In₃Ga₄P₆As (space group R3m, No. 160), +3% (0001) biaxial strain; MACE-MPA-0+D3(BJ) (machine-learned potential); volume: 24.0 Å³/atom